Calculated properties

DFT (PBEsol) gives the (110) face of LiNiAl$_2$ (space group Fm-3m, No. 225) (8.3 Å thick film) (remark: doubtful: it includes the strain energy of another functional's geometry) a surface energy σ of 1.36 J m⁻².
SCAN gives InGaAsN (space group Pmm2, No. 25) a calculated energy band gap of 0.00 eV.
RPBE predicts that pyrite-type palladium diselenide has an average DOS within approximately ±0.4 eV of the Fermi level of 0.555 states/eV per atom.
PBE+D4 gives the (010) face of BaS$_2$ (barium disulfide) (space group C2/c, No. 15) (9.6 Å thick film) an E$_{vac}$ − E$_{VBM}$ of 4.41 eV.
WC gives the (11-20) face of AgBiAsI (space group P3m1, No. 156) (6.4 Å thick film) a WF of 4.78 eV.
DFT (PBEsol) gives KScBr$_4$ (space group Cmmm, No. 65) a wavenumber of the lowest-lying optical phonon at the Brillouin zone centre (negative if imaginary) of -25.13 1/cm.
HSE06@PBE predicts that the (100) surface of SiGeN2O (space group P21) (9.7 Å film) has an E$_{vac}$ − E$_{VBM}$ of 7.74 eV.
As measured, MgO (Fm-3m) has a = 4.211 Å (rock salt) and a density of 3583 kg/m³ (periclase). DFT (PBEsol) gives rock-salt magnesium monoxide an a-axis lattice constant of 4.210 Å, a ρ$_{calc}$ of 3.589 g/cm^3, a mean NN distance of 2.105 Å and a mean Mg–neighbor distance (6 nearest neighbors) of 2.105 Å.
r2SCAN+rVV10 predicts that IrPtGeSi (space group Pm, No. 6) (remark: doubtful: it includes the strain energy of another functional's geometry) has a formation energy from the elements of -0.61 eV atom⁻¹.
DFT-LDA gives the (110) face of TiNbRu$_2$ (space group Fm-3m, No. 225) (8.7 Å thick film) a WF of 4.36 eV.
PBE+D3(BJ) predicts that an I$_{\mathrm{S}}$ center (next to 3 Ta) in TaWS$_4$ (space group P-6m2, No. 187) (1-in-16 replacement) has a substitution energy E$_{sub}$ of 0.64 eV.
RPBE gives Mg$_3$SiGe$_2$N$_6$ (space group P31m, No. 157) a formation energy from the elements of -0.34 eV atom⁻¹.
DFT (PBE) predicts that a neutral v$_{\mathrm{In}}$ center in AgZn$_2$InSe$_4$ (space group P1, No. 1) (32-atom supercell) has an average outward breathing displacement of the defect's nearest neighbours of -0.283 Å and a maximum atomic displacement in the host lattice of 0.677 Å.
GFN1-xTB (tight binding) predicts that ordered Sn$_{0.5}$Si$_{4.5}$C (space group P3, No. 143) has a volume per atom of 18.2 Å^3/atom.
PBE0 predicts that a Sc$_{\mathrm{Sn}}$ center in ordered Sn$_{0.25}$Si$_{0.75}$C (space group P3m1, No. 156) (biaxially strained by +1.5% in the ordered crystal's own (0001) plane, 1 out of 4) has a calculated largest spacing between adjacent energy levels near the Fermi level of 2.127 eV, a calculated E$_{LUMO}$ − E$_{HOMO}$ of 0.000 eV, a total magnetization of the cell of 1 μ_B and a largest atomic spin magnetic moment of 0.135 μ_B.
DFT-LDA gives the (110) surface of chalcopyrite CuGaSe2 (space group I-42d) (7.9 Å film) (remark: doubtful: it includes the strain energy of another functional's geometry) a surface energy σ of 0.58 J m⁻².
DFT (PBE) gives the (101) surface of RuNiSi4 (space group P4/mmm) (6.4 Å film) a WF of 4.97 eV.
PET-OMAD-S (machine-learned potential) gives a sheet of TiS3 (space group P21/m) (1 layer) (remark: doubtful: it includes the strain energy of another functional's geometry) a formation energy from the elements of -1.08 eV atom⁻¹.
DFT (PBE) gives MnTiAsSb (space group P3m1, No. 156) an average DOS within approximately ±0.2 eV of the Fermi level of 0.689 states/eV per atom, a mean magnitude of the group velocity on the Fermi surface of 3.116 10⁵ m/s, a spin polarisation near the Fermi level of 9.45 % and a largest atomic spin magnetic moment of 3.045 μ_B.
DFT (PBEsol) predicts that the (0001) face of InGaO$_3$ (space group R-3, No. 148) (9.4 Å thick film) has an E$_{vac}$ − E$_{VBM}$ of 6.42 eV.
DFT (PBE) predicts that TiMoSi$_2$ (space group P-6m2, No. 187) (remark: doubtful: it includes the strain energy of another functional's geometry) has a formation energy from the elements of -0.36 eV atom⁻¹.
DFT-LDA gives the (100) face of ThCr2Si2-type LaPd$_2$As$_2$ (8.5 Å thick film) (remark: doubtful) an average DOS within approximately ±0.2 eV of the Fermi level of 0.504 states/eV per atom.
DFT (PBE) gives an ultrathin sheet of SbVSe$_4$ a net magnetization of 0.12 μ_B/atom.
Experimentally, GaSe (phase not stated) has an electron affinity of 3.35 eV. DFT-LDA gives an ultrathin sheet of 2H beta-gallium monoselenide (thickness 1 layer) a CBM depth below vacuum of 4.20 eV.